Calculated properties

r2SCAN on HSE06 geometries gives the vacancy-vacancy pair (V$_{\mathrm{N}}$–V$_{\mathrm{B}}$) in zinc-blende BN (charge +1, spin 1/2, about Cs symmetry, nucleus: N with 3 B at 1.52 Å, with the most spin) a quadrupole coupling eQVzz/h of ¹⁴N of 1.98 MHz and a net spin on the atom (in its Voronoi cell) of 0.584 electrons.